Computed values

Task: estimate the r²SCAN result for IrAgZn₆ in Pmm2.
Answer: interband ε2 (0.5 eV) 65, interband ε2 (0.75 eV) 47, interband ε2 (1 eV) 37, interband ε2 (1.25 eV) 27, interband ε2 (1.5 eV) 25 and interband ε2 (2 eV) 16

Q: What does r²SCAN give for La₂MgNi₃As₄ in P4̄m2?
A: The interband ε2 (3 eV) is 12 and the interband ε2 (5 eV) is 9.7.

Task: estimate the r2SCAN+rVV10 result for Sc₅Bi₄Te in I4/m.
Answer: interband ε2 (0.5 eV) 6.3, interband ε2 (0.75 eV) 9.2, interband ε2 (1 eV) 11, interband ε2 (1.25 eV) 12, interband ε2 (1.5 eV) 13 and interband ε2 (2 eV) 15

Q: What does r²SCAN give for VBeH in Cmcm?
A: The interband ε2 (0.5 eV) is 66, the interband ε2 (0.75 eV) is 55, the interband ε2 (1 eV) is 41, the interband ε2 (1.25 eV) is 37, the interband ε2 (1.5 eV) is 29 and the interband ε2 (2 eV) is 22.

Q: What does r²SCAN give for TiFeAs in P4/nmm?
A: The interband ε2 (3 eV) is 11 and the interband ε2 (5 eV) is 8.0.

Task: estimate the r²SCAN result for Mn2GaB2 in Cmmm.
Answer: interband ε2 (3 eV) 13 and interband ε2 (5 eV) 9.3

Task: estimate the r²SCAN result for Y₂RhCuAl₄ in Amm2.
Answer: interband ε2 (0.5 eV) 46, interband ε2 (0.75 eV) 32, interband ε2 (1 eV) 23, interband ε2 (1.25 eV) 30, interband ε2 (1.5 eV) 28 and interband ε2 (2 eV) 19

Task: estimate the r²SCAN result for Ni₂InP in Pmmn.
Answer: interband ε2 (0.5 eV) 41, interband ε2 (0.75 eV) 46, interband ε2 (1 eV) 32, interband ε2 (1.25 eV) 20, interband ε2 (1.5 eV) 18 and interband ε2 (2 eV) 20

Q: What does r2SCAN+rVV10 give for Ba₃Pd₂As₂ in Immm?
A: The interband ε2 (0.5 eV) is 2.3, the interband ε2 (0.75 eV) is 4.4, the interband ε2 (1 eV) is 8.9, the interband ε2 (1.25 eV) is 10, the interband ε2 (1.5 eV) is 10 and the interband ε2 (2 eV) is 12.

Q: What does r²SCAN give for NiPd₃Sn₂ in Ibam?
A: The interband ε2 (0.5 eV) is 60, the interband ε2 (0.75 eV) is 55, the interband ε2 (1 eV) is 54, the interband ε2 (1.25 eV) is 56, the interband ε2 (1.5 eV) is 29 and the interband ε2 (2 eV) is 19.

Task: estimate the r²SCAN result for Y₃Ni₂Rh₇ in R3̄m.
Answer: interband ε2 (0.5 eV) 92, interband ε2 (0.75 eV) 79, interband ε2 (1 eV) 64, interband ε2 (1.25 eV) 52, interband ε2 (1.5 eV) 41 and interband ε2 (2 eV) 27

Task: estimate the r²SCAN result for LiPt₂Al in I4/mmm.
Answer: interband ε2 (3 eV) 11 and interband ε2 (5 eV) 5.6